Calculated properties

* Si dangling bond (three O back bonds) near the SiO2/Si(001) interface (model 2), 2.6 Å into the amorphous SiO2 from interface 1: HSE (remark: one site in one model; shallow levels aren't counted; its depth differs with its charge) stable charge state q for EF = EV (Si) 1 e, q(EF = EC), Si 0.00 e